Simulation summary

At the r2SCAN level, Cu$_{2}$CdSnS$_{4}$ [#82] shows a magnetic moment per atom of 0.00 μB/atom.

According to r²SCAN+rVV10, Ba2Zn3 [Immm] has a theoretical density of 5.39 g/cc, an energy above the convex hull of competing phases of -3 meV/atom, an E$_{coh}$ per atom of 2.11 eV/atom and a Fermi-level density of states of 0.55 per eV per atom.

According to a learned potential, on slabs that it relaxed and DFT didn't, Y$_{3}$Cu$_{4}$Sn$_{4}$ [#71] has an area-weighted surface energy of the Wulff shape (MLIP-relaxed slabs, no DFT relaxation) of 1.33 J m-2, an area fraction of the dominant facet family in the Wulff shape (MLIP-relaxed slabs, no DFT relaxation) of 30 %, an equilibrium crystal shape (ECS) flatness (slabs relaxed by ML potential, not DFT) of 1.171, an equilibrium crystal shape (ECS) elongation from MLFF-relaxed slabs without DFT relaxation of 1.05 and an equilibrium morphology sphericity (slabs optimised by ML potential, not by DFT) of 0.95.

According to r2SCAN, mu-Nb$_{6}$Fe$_{7}$ has a magnetic moment per atom of 0.00 μB/atom.

According to r2SCAN, the (10-14) rhombohedral LaGaO$_{3}$ surface [#167] has a r2SCAN-calculated energy of nondissociative adsorption of H$_{2}$O of -0.75 eV.

According to r2SCAN, In2AlN3 [Cmc21] has a clamped-ion permittivity ε$_{∞}$ computed with the r2SCAN functional of 6.09.

At the r2SCAN level, YAs15O24 [Pm] shows a cell volume per atom of 17.4 Å^3/atom.

At the r²SCAN+rVV10 level, NaTlBi [#62] shows a bulk modulus B of 23 GPa.

At the r2SCAN level, the Vac$_\text{Se}^{0}$ defect in Y$_{2}$ZnSe [#63] shows a total magnetic moment change ΔM upon vacancy formation of 0.00 μ_B.

At the r2SCAN level, wolframite-type GaTaO$_{4}$ shows a shear modulus of 95 GPa and a Young's modulus (Y) of 250 GPa.

According to r2SCAN, the Vac$_\text{Ni}^{0}$ defect in HfNi$_{2}$Ir [#123] (Ni-rich limit) has a defect formation enthalpy ΔH$_{f}$ of 1.88 eV.

According to r2SCAN, the (001) Ca$_{2}$Ni$_{3}$Si$_{2}$ surface [#51] (spin polarization neglected) has an E$_{vac}$ − E$_{F}$ of 2.97 eV.

According to the Wannier-Mott model (on r²SCAN's masses and permittivity), GeAsSe [#52] (remark: by the Wannier-Mott model) has a computed exciton binding energy E$_{b}$ accounted for in the optical band gap of 0.05 eV.

According to r²SCAN+rVV10, CuZn$_{2}$(BC$_{4}$N$_{4}$)$_{3}$(CN)$_{4}$ [#8] (spin polarization neglected) has a theoretical density of 1.86 g/cc and an E$_{coh}$ per atom of 5.63 eV/atom.

At the HSE06 level, AgHgF4 [I4/mcm] shows a computed band-gap energy of 2.62 eV.

Experimentally, FeAl3 (C2/m) has a formation enthalpy of -25 kcal/mol (298 K). According to r²SCAN+rVV10, FeAl$_{3}$ [#136] has a formation enthalpy of -0.19 eV/atom.

At the r²SCAN+rVV10, against HSE06's band edges level, vanadium on the silicon site in SiTeS [#14] shows a donor level below the CBM of 2.28 eV, a defect acceptor level above the valence band edge of 1.35 eV and an ionization energy of the deepest defect level, measured from the nearer band edge of 1.33 eV.

According to r²SCAN+rVV10, Tm$_{3}$P$_{2}$ [#164] has a shear modulus of 44 GPa and a Young's modulus (Y) of 110 GPa.

According to r2SCAN, the (103) Au$_{5}$InSi surface [#123] has a γ$_{surf}$ of 0.69 J m-2.

According to r²SCAN+rVV10, SmPdGa$_{3}$ [#119] has a {001} Wulff area fraction of 0.2 %.

According to HSE06, BaCoO2 [P3121] has a magnetic moment per atom of 0.00 μB/atom.

At the r²SCAN+U level, Nd$_{3}$Fe$_{3}$Sc$_{2}$O$_{12}$ [#230] shows a theoretical density of 5.59 g/cc and an energy above the convex hull of competing phases of 7 meV/atom.

According to r2SCAN, the (001) Sc$_{4}$TiN$_{5}$ surface [#139] (remark: on the first side of (001), next to N and Sc) has an activation barrier E$_{a}$ for H$_{2}$(ads) dissociation calculated with the r2SCAN functional of 0.64 eV, a kinetic barrier to dissociative adsorption of H$_{2}$ gas with the r2SCAN meta-GGA of 0.567 eV, a dissociative chemisorption energy of H$_{2}$ with fragments on neighbouring sites at the r²SCAN level of 0.48 eV and an energy of the H$_{2}$ dissociation transition state with the r2SCAN functional of 0.57 eV.

At the PET-MAD level, the (101) W$_{2}$Si surface [#70] shows a ΔE$_{ads}$ of undissociated H$_{2}$O (relaxed and computed with an ML potential) of -1.09 eV.